Simulation summary

Task: estimate the DFT (PBE) result for N_O (site 8 of 10) in Ta3NbO10 (Pm, monoclinic) (10% N doping) (remark: doubtful: the moment doesn't fit the electron count, so bands are partly filled on this k-mesh).
Answer: net spin magnetic moment per cell 0.667 μ_B and maximum site-projected spin moment 0.350 μ_B

Task: estimate the MACE-MPA-0+D3(BJ) (machine-learned potential) result for ilmenite-type ZnSnO3 (R-3).
Answer: cell volume per atom 11.7 Å³ per atom